First-principles data

(-111)-oriented monoclinic ZrO2 after surface hydroxylation (4.5 × 10¹⁴ OH/cm² in bridging sites), surface Zr atom (bonded to 6 O, and to N of the adsorbate; 1.5 Å below the adsorbate-free surface's top heavy atom) beside intact adsorbed HNMe2, θ = 0.75 nm⁻²; r²SCAN ΔSCF on r²SCAN+rVV10 geometries (remark: its lab check passed, but had no case like this; less sure for a transition metal in a compound); EB(Zr 3d5/2) − EB(substrate Zr 3d5/2) -0.27 eV; initial-state part of BE(Zr 3d5/2) − BE(substrate Zr 3d5/2) -0.36 eV; core-hole screening contribution to the Zr 3d5/2 BE shift relative to the substrate signal 0.09 eV